Computed values

Task: estimate the r²SCAN result for the (V_O + H) complex near the interface of Al-doped HfO2/SiO2 on Si(001) (0.5 Å into the amorphous SiO2 from interface 2, the first interface of SiO2 with HfO2) (remark: one site in one model; one charge is only metastable; includes a wider rearrangement of the stack; the same calculation in HSE06 missed its lab check).
Answer: (+1/0) charge transition level above the Si VBM 1.80 eV

Q: What does HSE06 give for interstitial oxygen near the interface of SiO2 on (001) Si under a biaxial compression of 1.5% (0.1 Å deep in the Si from interface 1, bonds to 2 Si at charge 0 vs. 2 Si at charge -2) (remark: one site in one model; one charge is only metastable; its rebonding leaves an atom further out short of a bond; this method missed its lab check)?
A: The (0/-1) charge transition level above the Si VBM is 3.64 eV, the depth of the (0/-1) transition level below the Si conduction band edge is -2.69 eV, the E_t − E_v (0/-1), a-SiO2 is 7.18 eV and the E_C − E_t (0/-1, a-SiO2) is 0.29 eV.